Simulation summary

titanium copper nitride (Ti<sub>3</sub>CuN<sub>2</sub>) (P6<sub>3</sub>/mmc) (constrained to the Ti<sub>3</sub>ZnN<sub>2</sub> lattice) was studied in HSE06 hybrid DFT, where its density of states N(E) averaged over approximately E<sub>F</sub> ± 0.4 eV equals 0.442 states/eV per atom.
Ti<sub>3</sub>AsN<sub>2</sub> (P6<sub>3</sub>/mmc) was studied in HSE06 hybrid DFT, where its density of states N(E) averaged over approximately E<sub>F</sub> ± 0.4 eV equals 0.426 states/eV per atom.
Li<sub>3</sub>Lu<sub>3</sub>ZnAg<sub>2</sub> intermetallic (P-6) was studied in HSE06 hybrid DFT, where its density of states N(E) averaged over approximately E<sub>F</sub> ± 0.4 eV equals 0.622 states/eV per atom, its highest Γ-point phonon frequency of the simulation cell equals 372.1 cm-1 and its E<sub>mix</sub> (ref. LiLuZn and LiLuAg, both P-62m) equals 1.043 meV atom⁻¹.
Within GGA-PBEsol, Mo<sub>2</sub>RuIr<sub>5</sub>Al<sub>4</sub> intermetallic (I4/mmm) (uniaxial strain ∥ [100]: +0.8%) is found to have a density of states N(E) averaged over approximately E<sub>F</sub> ± 0.4 eV of 0.319 states/eV per atom, a strain energy of 0.979 meV atom⁻¹ and a uniaxial stress (tension positive) of 2.855 GPa.
Within r2SCAN meta-GGA, BaAlP<sub>2</sub>O<sub>8</sub> (P-3m1) is found to have a density of states N(E) averaged over approximately E<sub>F</sub> ± 0.4 eV of 0.501 states/eV per atom.
TiMo<sub>3</sub>S<sub>5</sub>Te<sub>3</sub> (P3m1) was studied in HSEsol+SOC, where its density of states N(E) averaged over approximately E<sub>F</sub> ± 0.4 eV equals 0.164 states/eV per atom.
In3CrNi2O6 (C2/m) was studied in HSE06 hybrid DFT (remark: doubtful: this method may have relaxed the cell to another structure than the given one), where its density of states N(E) averaged over approximately E<sub>F</sub> ± 0.4 eV equals 0.090 states/eV per atom and its DOS spin polarization near E<sub>F</sub> equals 80.60 %.
Within rVV10, HfZr<sub>3</sub>Se<sub>6</sub>Te<sub>2</sub> (P3m1) (-0.75% (0001) biaxial strain) is found to have a density of states N(E) averaged over approximately E<sub>F</sub> ± 0.4 eV of 0.251 states/eV per atom, a strain energy of 1.157 meV atom⁻¹ and an average of the two in-plane principal stresses (tension taken as positive) of -0.848 GPa.